DFT results

Within DFT (r2SCAN), a Zn atom (bonded to 5 O at 1.97 to 2.22 Å) in gallium zinc oxide (amorphous, 1 Ga per 1 Zn) (defect-free, quenched sample 4) (remark: such values missed their lab check; a learned potential made the glass) is found to have a C_Q(⁶⁷Zn) of -14.0 MHz and a quadrupolar asymmetry of 0.75.